Computed values

crystal  symmetry  case  theory  remark  result
Ru(0001) with adsorbed SiH(CH3)2  -  -  optB88-vdW//rev-vdW-DF2  the same calculation in rev-vdW-DF2 missed its lab check  formation energy w.r.t. CH4(g) + SiH4(g) + H2(g) -1.45 eV
amorphous Al2O3 with 7.2 OH per nm²  -  reaction [C2H5S2]* + MoO2Cl2 → Cl* + [C2H5S2]MoO2Cl at a full inhibitor layer of 1,2-ethanedithiol (bound by ethanedithiol + OH* → C2H5S2* + H2O; 2.7 per nm²), 1.11 nm² cell, gas at 10 Pa  transition-state theory on HSE06-D3(BJ)//r2SCAN+rVV10  not checked against measurements; an unconfirmed saddle; in the adsorbed product the ligand only bridges to the surface; one patch of a glass that a learned potential made; the separated products may be too high; the slab has a lower form; with estimated vibrations  log10 of net reaction events per site per second at 250 °C, disregarding competing reactions 4.2; log10 of net reaction events per site per second at 400 °C, disregarding competing reactions 3.5; log10 of net reaction events per site per second at 550 °C, disregarding competing reactions 2.7
polar orthorhombic (Pca21) ZrO2 with Sr on 3.12% of the cation sites and compensating vacancies on 1.56% of the O sites  -  (111) film at -3% biaxial strain, one quasi-random Zr31SrO63 cell, uniform polarization reversal with oxygen crossing the cation planes, through Pbcm  HSE06 on r2SCAN+rVV10 geometries  -  calculated band gap E_g (at the transition state) 4.87 eV
hydroxylated monoclinic HfO2(-111) surface (2.3 terminal OH/nm², 2.3 bridging OH/nm²)  -  C atom (in C4H13HfN2O; bonded to 3 H and N; one of 4 alike) of the adsorbed product of the step O-Hf(NMe2)3* + H2O → O-Hf(NMe2)2(OH)* + HNMe2 (earlier: Hf(NMe2)4 binds at O-H and loses NMe2 as HNMe2), coverage 0.76 per nm²  r2SCAN on r2SCAN+rVV10 geometries  the product may have lower forms  Bader effective charge of carbon in the ground state 0.19 e; net Bader charge of the core-ionized carbon atom, core-hole charge included -0.83 e; ΔN_Bader of the adsorbate (core-hole state minus ground state, overestimates charge transfer) 0.19; spread of the C 1s initial-state shifts across like atoms (highest minus lowest) 0.17 eV
β-Si3N4  P63/m  Cd on Si's site, net spin 1 μB at charge -1 and 0 μB at charge -2  DD-r2SCAN  -  (-1/-2) charge transition level above the VBM 2.04 eV; (-1/-2) charge transition level below the CBM 4.91 eV
an O vacancy with added 2 H near the interface of amorphous Al2O3 on amorphous InGaZnO4  -  0.4 Å into the amorphous Al2O3 from interface 2  r²SCAN  one site in one model; includes a wider rearrangement of the stack; an unsure charge correction; a lower structure may be missing; the passivant doesn't stay bonded at the defect; not checked against measurements  passivation reaction energy referenced to H2 molecules, with the Fermi level at mid-gap of amorphous InGaZnO4 (negative = exothermic) -2.73 eV
zinc-blende indium arsenide  F-43m, no. 216  indium-site beryllium, charge -1, no free-carrier scattering, 1e20 defects/cm³  PBEsol (partly with r2SCAN force constants) + T-matrix and Boltzmann transport  the same calculation in r2SCAN missed its lab check on dopants that give free carriers; the defect's scattering is probably a little low; the host's gap nearly or wholly closes in this functional  κ_L reduction at room temperature 30 %; added lattice thermal resistivity Δ(1/κ_L) at room temperature 21 m K/kW
initially clean Pt(111) after adsorption of 3.7 O atoms per nm²  -  removal of one surface atom as PtO2(g), 0.80 nm² cell  RPBE//r2SCAN+rVV10  not checked against measurements; an upper bound  energy required for removal at the least strongly held site found, any ligands being taken from the surface 3.10 eV
splitting of Si(OSiH3)2F-OSiH3 (model cluster for SiO2) at its Si–O bond by the OH⁻ anion together with the N(CH3)4⁺ cation in aqueous medium  -  3 further explicit waters, etchant at 1 mol/L, its parts already together, associative path  LC-ωPBE-D3(BJ)/SMD//B3LYP-D4  this method missed its lab check  ΔG of the reactant complex vs. separated reactants (25 °C) 22.7 kJ/mol; free energy of the Si–O bond-forming transition state TS1 relative to the isolated reactants at 25 °C 41.9 kJ/mol; relative Gibbs energy of the intermediate adduct (25 °C, separated reactants taken as zero) -30.7 kJ/mol; relative free energy of TS2 at 25 °C (Si-O cleavage, separated reactants taken as zero) 16.5 kJ/mol; ΔG of the product complex vs. separated reactants (25 °C) -22.3 kJ/mol
dissociative attachment process e + B(O)H → O⁻ + BH in the gas phase  -  -  ωB97M-V//ωB97X-D3(BJ)  not checked against measurements  reaction threshold energy from thermochemistry at 0 K 8.10 eV
rutile tin dioxide  P4_2/mnm, no. 136  tin-site magnesium, charge -1, spin 1/2, about Cs symmetry, nucleus: O with 2 Sn at 2.01 to 2.02 Å and 1 Mg at 2.08 Å, 2.92 Å from the atom with the most spin, mean of 2 alike  PBEsol on HSE06 geometries  -  ¹⁷O hyperfine coupling (A_xx + A_yy + A_zz)/3 -3.07 MHz; axial component of the ¹⁷O hyperfine tensor, (A∥ − A_iso)/2 -9.77 MHz; ¹⁷O C_Q 4.58 MHz; net spin within the atom's Voronoi cell 0.065 electrons
CoSi  P213  randomly placed B atoms on Si sites, 3.1 per 100 lattice sites, or 6% of the Si sites  r2SCAN on PBEsol geometries  -  estimated relative weight of Co states in the Fermi-level PDOS 96 %; estimated relative weight of Si states in the Fermi-level PDOS 3 %; estimated relative weight of B states in the Fermi-level PDOS 1 %